| Formula | System | Theory | Remark | Energy above the monoclinic bulk (space group P21/c), with H2O referenced to the free molecule at 0 K [meV per cation] | Total energy of the corresponding bulk phase relative to the bulk m-phase (P21/c) [meV per cation] |
|---|---|---|---|---|---|
| freestanding ZrO2 membrane with (101) faces and 5 cation layers, derived from the tetragonal P42/nmc polymorph | indices for (a, b, c) = (3.6, 3.6, 5.2) Å, 1 H2O(ads) per 45 Å² on each side | PBEsol on r²SCAN+rVV10 geometries | not checked against measurements | 257.3 | 78.7 |
| a free-standing (010) film of 6 cation layers cut from polar orthorhombic (Pca21) HfO2 | polar axis c, with 1 H2O taken up on each face per 26 Å² cell | PBEsol on r²SCAN+rVV10 geometries | not checked against measurements | 264.8 | 60.0 |
| slab model of the orthorhombic Pca21 Hf0.5Zr0.5O2 (100) surface (free-standing, 6 cation layers) | polar along c, Hf and Zr ordered in alternate layers, after adsorption of 2 H2O on each face of the 26 Å² cell | r²SCAN on r²SCAN+rVV10 geometries | not checked against measurements | 28.8 | 54.6 |